Simulation summary

We ran r2SCAN+U on TiNb4O5 (P4/m) and found that its ρ_calc is 6.77 g/cm3, its decomposition energy ΔE_d (compound minus competing phases) is 30 meV/atom and its N(E_F) is 0.28 per eV per atom.
When the (10-14) surface of Mg4 O9 V2 (P-3c1) is calculated with r2SCAN, the surface energy per unit area is 0.94 J m-2.
We ran r2SCAN+rVV10 on the (10-1) surface of As2 Ge1 Te4 (C2/m) and found that its surface energy per unit area is 0.27 J m-2.
We ran r2SCAN+rVV10 on Li1 Mo4 N16 Ta8 (P4/mmm) and found that its ρ_calc is 11.22 g/cm3, its decomposition energy ΔE_d (compound minus competing phases) is 97 meV/atom, its crystal binding energy relative to isolated atoms is 6.90 eV/atom and its N(E_F) is 0.27 per eV per atom.
When Al1 Ga1 Mg1 N4 Si1 (I-4) is calculated with r2SCAN+rVV10, the net magnetic moment μ is 0.00 μB per atom.
We ran r2SCAN+rVV10 on orthorhombic GeSe and found that its ρ_calc is 5.32 g/cm3, its decomposition energy ΔE_d (compound minus competing phases) is 29 meV/atom and its crystal binding energy relative to isolated atoms is 3.59 eV/atom. Measurements on GeSe (Pnma) find a density of 5.6 g/cm³ (orthorhombic, 298 K) and a cohesive energy of 642 kJ/mol (heats of formation).
We ran r2SCAN on B1 In1 Ir6 Ta1 (F-43m) and found that its cell volume per atom is 14.3 Å³/atom.
When ordered PbSn₀.₅Ge₀.₅Te₂ (Cm) is calculated with HSE06, the decomposition energy ΔE_d (compound minus competing phases) is 28 meV/atom.
We ran r2SCAN on Cu2 Ni2 Y1 Zn1 (Cmmm) and found that its ρ_calc is 7.74 g/cm3, its decomposition energy ΔE_d (compound minus competing phases) is 2 meV/atom, its crystal binding energy relative to isolated atoms is 4.08 eV/atom and its N(E_F) is 0.58 per eV per atom.
We ran Boltzmann transport at a constant relaxation time (r2SCAN's bands fitted to HSE06's, with spin-orbit coupling) on Bi1 La2 O2 (Cmcm) (temperature: 300, bands: hse06, doping: 20) and found that its n-type Seebeck coefficient S (CRTA, n = 10²⁰ cm⁻³, T = 300 K) is -7 μV K⁻¹, its transport effective mass of electrons for n = 10²⁰ cm⁻³ at room temperature is 0.38 m_e, its complexity factor N_v*K* at an electron doping level of 10²⁰ cm⁻³ and T = 300 K is 9.6, its Seebeck coefficient at room temperature and a hole concentration of 10²⁰ cm⁻³ in the constant relaxation time approximation is 123 μV K⁻¹, its hole conductivity effective mass m*_c (p = 10²⁰ cm⁻³, T = 300 K) is 0.14 m_e and its p-type N_v*K* at room temperature and a carrier density of 10²⁰ cm⁻³ is 36.0.
We ran r2SCAN+U on Fe5 O8 (P4₃2₁2) and found that its largest site-resolved magnetic moment is 3.84 μ_B, its saturation magnetization is 0.32 T and its energetic preference for ferromagnetism over the lowest-lying alternative ordering is -249 meV per magnetic atom.
When ordered Cs₁.₅Rb₀.₅PbSi (P-42c) (temperature: 300) is calculated with r2SCAN, the r2SCAN Boltzmann-transport lattice thermal conductivity κ_l along the best-conducting direction at room temperature is 0.15 W/mK, the κ_L (avg., isotopically pure, 300 K, r2SCAN-BTE) is 0.14 W/mK, the 4ph scattering rate Γ_4ph normalised by the total rate for heat-carrying modes at room temperature (BTE with r2SCAN force constants) is 19.7 %, the mean free path above which phonons carry half of the heat at room temperature (Boltzmann transport, r²SCAN) is 7.9 nm, the aa component of the lattice thermal conductivity tensor at room temperature (BTE with r2SCAN force constants) is 0.15 W/mK and the κ_L along b at room temperature (r2SCAN, phonon BTE) is 0.15 W/mK.